ScGa3In2N6 (Pm) by HSE06 => theoretical band gap 1.7 eV
2H-SiC(10-10) (P63mc), hydrogen-terminated film, 10.7 Å thick by LDA => theoretical band gap 2.7 eV; vs expt.: bulk SiC (2H, P63mc): band gap 3.33 eV
GaAlAs2 (Cm) by r2SCAN => theoretical band gap 1.6 eV
HfZrGe2O8 (Pm) by PBEsol => theoretical band gap 3.7 eV
Pb2STe (R-3m) by WC => theoretical band gap 0.4 eV
wurtzite AlP by HSE06+D3(BJ) => theoretical band gap 2.7 eV; vs expt.: AlP (F-43m): band gap 2.5 eV (300 K)
zinc-blende SiGe(110) (F-43m), hydrogen-terminated film, 9.8 Å thick by LDA => theoretical band gap 1.0 eV; vs expt.: Si0.5Ge0.5 (alloy, amorphous): optical gap 1.43 eV (film, hydrogenated a-Si,Ge:H, about 50 at.% Ge, magnetron sputtered, Tauc plot)
Rh, (111) film, ca. 11 Å thick, outermost rhodium exchanged for palladium by PBEsol => theoretical band gap 0.0 eV
TiRu2Al (P4/mmm) by PBE => theoretical band gap 0.0 eV
Nb2C, (10-10) film, ca. 11 Å thick by LDA => theoretical band gap 0.0 eV
BaSe2(010) (C2/c), 12.0 Å slab by r²SCAN+D3(BJ) => theoretical band gap 0.9 eV
Zr3RuW2Si3, (010) film, approximately 12 Å in thickness, {10-10}-oriented in the parent hexagonal frame, carbon in place of the outermost silicon by r2SCAN => theoretical band gap 0.0 eV